Calculations on Si-doped tetragonal HfO$_2$ (P42/nmc) with 6.25% of the cation sites substituted (lattice-matched to the polar phase's (001) plane under -3% biaxial strain, own minimum-energy orientation, cation disorder from a single Hf$_{30}$Si$_2$O$_{64}$ SQS) with r²SCAN+rVV10 (remark: the tetragonal cell is distorted, and is tetragonal only on average) yield an average Bader charge per Si atom of 3.32 e, an average Bader charge per Hf atom of 2.73 e and an average Bader charge per O atom of -1.38 e.
With r²SCAN+rVV10, we obtain for P42/nmc-phase ZrO$_2$ with 6.25% Si on the cation sublattice, dopants filling neighbouring cation planes one by one, the planes normal to the c axis of the polar phase (fully relaxed Zr$_{30}$Si$_2$O$_{64}$ supercell) an average Bader charge per Si atom of 3.31 e, an average Bader charge per Zr atom of 2.70 e and an average Bader charge per O atom of -1.37 e.
Calculations on Si-doped tetragonal Hf$_{0.5}$Zr$_{0.5}$O$_2$ (P42/nmc) with 6.25% of the cation sites substituted (lattice-matched to the polar phase's (111) plane under +3% biaxial strain, own minimum-energy orientation, cation disorder from a single Hf$_{15}$Zr$_{15}$Si$_2$O$_{64}$ SQS) with r²SCAN+rVV10 (remark: the tetragonal cell is distorted, and is tetragonal only on average) yield an average Bader charge per Si atom of 3.31 e, an average Bader charge per Hf atom of 2.73 e, an average Bader charge per Zr atom of 2.70 e and an average Bader charge per O atom of -1.38 e.